First-principles data

* BiZnAu4 (P4/mmm, tetragonal): DFT (r2SCAN) electrons per atom (filled shells, Bi 6p) 3.2, band centre from the Fermi level (filled shells, Bi 6p) -3.82 eV